Computed values

harmonic transition-state theory on rev-vdW-DF2 predicts that the loss of one H atom from adsorbed CCHCHCHCHCC to the Mo(110) surface, leaving CCHCHCCHCC* and H* (remark: this method missed its lab check on barriers) has a log10 of the rate constant of the forward reaction in s⁻¹ at 200 °C of 8.3, a log10 of the rate constant of the forward reaction in s⁻¹ at 300 °C of 9.2, a log10 of the rate constant of the forward reaction in s⁻¹ at 400 °C of 9.9 and a log10 k_b (s⁻¹ per site, unit coverages) at 300 °C of 5.7.

harmonic transition-state theory on rev-vdW-DF2 predicts that breakdown of CH₃CC(O)CHC already adsorbed on ruthenium (0001) into CH₃C* and CCHCO* (remark: this method missed its lab check on barriers) has a log10 of the rate constant of the forward reaction in s⁻¹ at 200 °C of 9.9, a log10 of the rate constant of the forward reaction in s⁻¹ at 300 °C of 10.4, a log10 of the rate constant of the forward reaction in s⁻¹ at 400 °C of 10.8 and a log10 k_b (s⁻¹ per site, unit coverages) at 300 °C of 2.5.

harmonic transition-state theory on rev-vdW-DF2 predicts that the surface reaction cyclo[CH₂CH₂CH₂CH₂CH](ads) → cyclo[CH₂CH₂CH₂CHCH](ads) + H(ads) on Rh(211) (remark: this method missed its lab check on barriers) has a log10 of the rate constant of the forward reaction in s⁻¹ at 200 °C of 13.0, a log10 of the rate constant of the forward reaction in s⁻¹ at 300 °C of 13.1, a log10 of the rate constant of the forward reaction in s⁻¹ at 400 °C of 13.1 and a log10 k_b (s⁻¹ per site, unit coverages) at 300 °C of 7.5.